Calculated properties

At the MACE-MPA-0 (machine-learned potential) level, NiFe$_2$Hf$_3$ [P4/mmm, No. 123] (under uniaxial strain of +1% in the [100] direction) shows a strain energy per atom of 0.888 meV/atom and a uniaxial stress σ (positive in tension) of 1.817 GPa.
According to PBEsol, InNaLi$_2$Cl$_6$ [R3, No. 146] (biaxial ε$_∥$ = -0.8%, (10$\bar{1}$0) plane) has a strain energy per atom of 0.397 meV/atom and an average in-plane stress (σ$_{xx}$ + σ$_{yy}$)/2 (tensile > 0) of -0.370 GPa.
At the GFN1-xTB (tight binding) level, r-BN (under uniaxial strain of -3% in the [11$\bar{2}$0] direction) shows a strain energy per atom of 21.04 meV/atom and a uniaxial stress σ (positive in tension) of -24.64 GPa.
According to r²SCAN+D4, GaIn$_3$Mg$_2$O$_8$ [R$\bar{3}$m, No. 166] (biaxial ε$_∥$ = -3.6%, (11$\bar{2}$0) plane) has a strain energy per atom of 27.13 meV/atom and an average in-plane stress (σ$_{xx}$ + σ$_{yy}$)/2 (tensile > 0) of -9.987 GPa.
At the PET-OMAD-S (machine-learned potential) level, Sn$_3$As$_2$SeS$_5$ [P1, No. 1] (biaxial ε$_∥$ = -1%, (010) plane) shows a strain energy per atom of 0.620 meV/atom and an average in-plane stress (σ$_{xx}$ + σ$_{yy}$)/2 (tensile > 0) of -0.413 GPa.
According to rVV10, hafnium zirconium titanium sulfide (HfZrTiS6) [Cm] (+1.2% uniaxial strain along [010]) has a strain energy per atom of 1.227 meV/atom and a uniaxial stress σ (positive in tension) of 1.486 GPa.
At the PET-OMAD-S (machine-learned potential) level, GaIn$_4$Sb$_5$ [Imm2, No. 44] (+2.4% (001) biaxial strain, out-of-plane dimension fixed) shows a strain energy per atom of 10.79 meV/atom and an average in-plane stress (σ$_{xx}$ + σ$_{yy}$)/2 (tensile > 0) of 2.089 GPa.
According to vdW-DF2, Ga$_4$TeS$_3$ [P3m1, No. 156] (biaxial ε$_∥$ = -2.25%, (0001) plane) has a strain energy per atom of 8.429 meV/atom and an average in-plane stress (σ$_{xx}$ + σ$_{yy}$)/2 (tensile > 0) of -2.237 GPa.